Simulation summary

Compound & Case & Theory & Remark & Result \\
\hline
β-Si3N4(0001) slab capped with 6.0 OH/nm² and 6.0 NH/nm² & etch step (*N)SiF3 + HF(g) → *NH + SiF4(g) (HF breaking the last Si-N back bond; once the site has reacted with 2 HF), periodic slab with a lateral area of 1.50 nm² & HSE06-D3(BJ)//r2SCAN+rVV10 with a ωB97M-V cluster correction & r2SCAN+rVV10 missed its lab check on barriers; a higher saddle may lie on the way; the reference surface relaxed to a lower form; the surface is metastable, as it has a lower form & energy barrier from the adsorbed reactants to the transition state 1.07 eV; E(TS) − E(separated reactants) 0.46 eV; ΔE‡_rev (adsorbed products → TS) 1.43 eV \\
H-covered Si(001)-2×1 with unrebonded SB steps & reaction GeH4(g) + H* → GeH3* + H2(g) (exchange with a surface group; the molecule's Ge atom gives one of its own H atoms to the leaving group, and takes the surface's) at a surface Si atom at a step's edge, 4.73 nm² slab cell & RPBE//r2SCAN+rVV10 & not checked against measurements; the saddle covers only part of the step & activation barrier from the adsorbed state 1.97 eV; apparent activation energy (TS relative to the separated reactants) 2.15 eV; ΔE‡_rev (adsorbed products) 1.91 eV; overall energy barrier including desorption (largest rise from any state to a later one) 2.15 eV \\
H-terminated Si0.5Ge0.5(100)-(2×1) (one H per dimer atom) & reaction GeH4 → GeH3* + H* (opening one of the surface's Si-Ge bonds), lateral cell area: 1.22 nm² & optB88-vdW//r2SCAN+rVV10 & r2SCAN+rVV10 missed its lab check on barriers; one random arrangement of the alloy & E_a from the adsorbed state 1.89 eV; apparent barrier (transition state vs. separated reactants) 1.62 eV \\
amorphous SiO2 bearing 2.1 trimethylsiloxy groups and 2.1 OH groups per nm² & etch step (*O)3Si(OSi(CH3)3) + HF(g) → (*O)3SiF + Si(CH3)3(OH)(g) (HF replacing OSi(CH3)3), scission of the 1.59 Å bond at the Si with starting Si-O bonds of 1.59, 1.61, 1.65 and 1.65 Å, in-plane cell area 1.45 nm² & HSE06-D3(BJ)//r2SCAN+rVV10 & r2SCAN+rVV10 missed its lab check on barriers; one patch of a glass that a learned potential made; one site of one small amorphous model & energy barrier from the adsorbed reactants to the transition state 1.16 eV; E(TS) − E(separated reactants) 0.76 eV; ΔE‡_rev (adsorbed products → TS) 1.12 eV \\